PBEsol run on tetragonal (P42/nmc) ZrO₂:Ca with Ca at a cation-site fraction of 3.12% and compensating V_O at an O-site fraction of 1.56%, clamped to the polar phase's (001) plane at -2% biaxial strain, in its own lowest orientation, one quasi-random Zr31CaO63 cell (remark: not checked against measurements) finished: mean high-frequency relative permittivity = 5.53
r2SCAN+rVV10 run on HfO₂ (polar orthorhombic, No. 29) doped with Al and Ta on 3.12% and 3.12% of the cation sites respectively, stress-free, one quasi-random Hf30AlTaO64 cell (remark: not checked against measurements) finished: mean high-frequency relative permittivity = 4.73
HSE06 run on tetragonal (P42/nmc) HfO₂:Ba with Ba at a cation-site fraction of 3.12% and compensating V_O at an O-site fraction of 1.56%, stress-free, one quasi-random Hf31BaO63 cell (remark: not checked against measurements; the tetragonal cell is distorted, and is tetragonal only on average) finished: mean high-frequency relative permittivity = 4.43
r2SCAN run on Hf₀.₅Zr₀.₅O₂ (polar orthorhombic, No. 29) doped with Ga and Ta on 6.25% and 6.25% of the cation sites respectively, stress-free, one quasi-random Hf14Zr14Ga2Ta2O64 cell (remark: not checked against measurements) finished: mean high-frequency relative permittivity = 4.89